Calculations on the gas-phase dissociation Pd(acac)⁻ → Pd + acac⁻ (acac: acetylacetonato) with ωB97M-V//ωB97X-D3(BJ) (remark: not checked against measurements) yield a 0 K dissociation energy of 0.50 eV.
With ωB97M-V//ωB97X-D3(BJ), we obtain for the fragmentation of gaseous BBrI⁺ to BI⁺ and a neutral Br atom (remark: not checked against measurements) a 0 K dissociation energy of 5.23 eV.
Calculations on the gas-phase dissociation BH3(OH2)⁺ → BH2(OH2) + H⁺ with ωB97M-V//ωB97X-D3(BJ) (remark: not checked against measurements) yield a 0 K dissociation energy of 8.42 eV.
With ωB97M-V//ωB97X-D3(BJ), we obtain for the fragmentation of gaseous GeH2(NH3)⁺ to GeH(NH3)⁺ and a neutral H atom (remark: not checked against measurements) a 0 K dissociation energy of 1.91 eV.
With ωB97M-V//ωB97X-D3(BJ), we obtain for loss of neutral C2H4 from Ru(C2H4)(CO)2⁻ to form Ru(CO)2⁻ in the gas phase (remark: not checked against measurements) a 0 K dissociation energy of 1.84 eV.
With ωB97M-V//ωB97X-D3(BJ), we obtain for the gas-phase dissociation BCl3(SMe2)⁺ (in loosely held pieces) → BCl2(SMe2)⁺ + Cl (remark: not checked against measurements) a 0 K dissociation energy of 1.39 eV.
With ωB97M-V//ωB97X-D3(BJ), we obtain for the fragmentation of gas-phase Pd(PF3)3⁺ to PF3⁺ and neutral Pd(PF3)2 (remark: not checked against measurements) a 0 K dissociation energy of 3.96 eV.
With ωB97M-V//ωB97X-D3(BJ), we obtain for the gas-phase dissociation HNEt2⁺ → NEt2⁺ (rearranged) + H (parent molecule: diethylamine) (remark: not checked against measurements) a 0 K dissociation energy of 1.07 eV.
Calculations on the gas-phase dissociation Rh(MeCp)⁺ → Rh⁺ + MeCp with ωB97M-V//ωB97X-D3(BJ) (remark: not checked against measurements; unsure, as CCSD(T) disagrees; an atom's spin-orbit lowering may be too small) yield a 0 K dissociation energy of 4.00 eV.
Calculations on the gas-phase dissociation Nb(SiH3)F4⁻ → NbF4⁻ + SiH3 with ωB97M-V//ωB97X-D3(BJ) (remark: not checked against measurements) yield a 0 K dissociation energy of 2.27 eV.
Calculations on the CoCl(PH3) + Cl⁺ dissociation channel of isolated CoCl2(PH3)⁺ with ωB97M-V//ωB97X-D3(BJ) (remark: not checked against measurements; a ground state's spin is unsure) yield a 0 K dissociation energy of 7.06 eV.
With ωB97M-V//ωB97X-D3(BJ), we obtain for the gas-phase dissociation GeMe3(iPr)⁺ → GeMe2(iPr) + CH3⁺ (remark: not checked against measurements) a 0 K dissociation energy of 5.00 eV.
Calculations on rearranged WHF5⁺ → WHF4 + F⁺ (gas phase) with ωB97M-V//ωB97X-D3(BJ) (remark: not checked against measurements) yield a 0 K dissociation energy of 12.79 eV.
With ωB97M-V//ωB97X-D3(BJ), we obtain for the gas-phase dissociation AlMe2(vinyl)⁻ → AlMe(vinyl)⁻ + CH3 (remark: not checked against measurements; the ion is at best metastable) a 0 K dissociation energy of 2.50 eV.
Calculations on the gas-phase dissociation CHCl2Br⁻ (in loosely held pieces) → CHCl2 + Br⁻ with ωB97M-V//ωB97X-D3(BJ) (remark: not checked against measurements) yield a 0 K dissociation energy of 0.48 eV.
Calculations on the gas-phase dissociation MoEt⁺ (rearranged) → Mo⁺ + C2H5 with ωB97M-V//ωB97X-D3(BJ) (remark: not checked against measurements) yield a 0 K dissociation energy of 2.24 eV.
With ωB97M-V//ωB97X-D3(BJ), we obtain for the gas-phase dissociation MoCl2(OH)⁻ → MoCl2⁻ + OH (remark: not checked against measurements) a 0 K dissociation energy of 3.74 eV.
With ωB97M-V//ωB97X-D3(BJ), we obtain for the fragmentation of gaseous AlH2Cl⁺ to AlHCl⁺ and a neutral H atom (remark: not checked against measurements) a 0 K dissociation energy of 0.19 eV.
Calculations on the gas-phase dissociation GaMe(NiPr2)⁻ → Ga(NiPr2) + CH3⁻ with ωB97M-V//ωB97X-D3(BJ) (remark: not checked against measurements) yield a 0 K dissociation energy of 2.24 eV.
Calculations on the gas-phase dissociation SnMe3Ph⁻ → SnMe2Ph⁻ + CH3 with ωB97M-V//ωB97X-D3(BJ) (remark: not checked against measurements; the ion is at best metastable) yield a 0 K dissociation energy of 0.54 eV.
With ωB97M-V//ωB97X-D3(BJ), we obtain for the gas-phase dissociation GeH2Ph⁻ → GeHPh + H⁻ (remark: not checked against measurements) a 0 K dissociation energy of 3.21 eV.
Calculations on the gas-phase dissociation GeH3Me⁺ (in loosely held pieces) → GeH2Me⁺ + H with ωB97M-V//ωB97X-D3(BJ) (remark: not checked against measurements) yield a 0 K dissociation energy of 1.18 eV.
With ωB97M-V//ωB97X-D3(BJ), we obtain for the gas-phase dissociation SnCl4(thf)⁻ (in loosely held pieces) → SnCl3(thf)⁻ (as loosely held pieces) + Cl (thf: tetrahydrofuran) (remark: not checked against measurements) a 0 K dissociation energy of 1.85 eV.
With ωB97M-V//ωB97X-D3(BJ), we obtain for the gas-phase dissociation MoCp(CO)(NO)⁻ → MoCp(CO)⁻ + NO (remark: not checked against measurements; far from the other functionals; a ground state's spin is unsure) a 0 K dissociation energy of 3.75 eV.
Calculations on the gas-phase dissociation Cu(nacnac)(CO)⁺ → Cu(nacnac) + CO⁺ (nacnac: N,N'-dimethyl-2,4-pentanediiminato) with ωB97M-V//ωB97X-D3(BJ) (remark: not checked against measurements) yield a 0 K dissociation energy of 8.84 eV.
Calculations on the gas-phase dissociation AsH2Et⁺ → AsH2 + C2H5⁺ with ωB97M-V//ωB97X-D3(BJ) (remark: not checked against measurements) yield a 0 K dissociation energy of 1.75 eV.
With ωB97M-V//ωB97X-D3(BJ), we obtain for the gas-phase dissociation SnCl4(NCMe)⁺ → SnCl3(NCMe)⁺ + Cl (NCMe: acetonitrile) (remark: not checked against measurements) a 0 K dissociation energy of 0.38 eV.
With ωB97M-V//ωB97X-D3(BJ), we obtain for SiCl⁻ formation by gas-phase elimination of atomic F from SiFCl⁻ (remark: not checked against measurements) a 0 K dissociation energy of 5.96 eV.
Calculations on the gas-phase dissociation MgCl(OtBu)⁺ → Mg(OtBu)⁺ (rearranged) + Cl with ωB97M-V//ωB97X-D3(BJ) (remark: not checked against measurements) yield a 0 K dissociation energy of 2.87 eV.
Calculations on the gas-phase reaction TaO(OH)⁻ → Ta(OH) + O⁻ with ωB97M-V//ωB97X-D3(BJ) (remark: not checked against measurements) yield a 0 K dissociation energy of 7.72 eV.
With ωB97M-V//ωB97X-D3(BJ), we obtain for the gas-phase dissociation FNO⁺ (in loosely held pieces) → NF + O⁺ (remark: not checked against measurements) a 0 K dissociation energy of 7.71 eV.
With ωB97M-V//ωB97X-D3(BJ), we obtain for the gas-phase dissociation Ni(MeCp)(OH)⁺ → Ni(MeCp) + OH⁺ (remark: not checked against measurements; spin-contaminated) a 0 K dissociation energy of 9.15 eV.